r2SCAN+rVV10 and r2SCAN run on InGeSe (space group #166) finished: hole polaron effective mass = 0.17 m0
DFT (r2SCAN) run on NbRuPt (space group #63) finished: electric field gradient Vzz at Ru = 0.41 ×10²¹ V/m², EFG asymmetry parameter η at the Ru site = 0.60
DFT (r2SCAN) run on Hf2V3Cr (space group #166) finished: Dsw = 1670 meV Å², micromagnetic exchange constant = 13 pJ/m
DFT (r2SCAN) run on Sc4FeRh3 (space group #139) finished: formation enthalpy = -0.8 eV atom⁻¹
DFT (r2SCAN) run on TiP2S6 (space group #43) finished: polaron effective mass m*p (electron) = 5.5 m0, hole polaron effective mass = 2.6 m0
DFT (r2SCAN) run on YIr deposited on InGaAs2(110) finished: interfacial energy γ = -0.37 J/m^2
DFT (r2SCAN) run on Ba5GaIr2O11 (space group #62) finished: calculated band gap including spin-orbit coupling = 0.26 eV
r2SCAN+SOC run on Mn3Pd12Pt (space group #123) finished: magnetocrystalline anisotropy constant = -0.14 MJ/m³, E_MAE = -0.071 meV per magnetic atom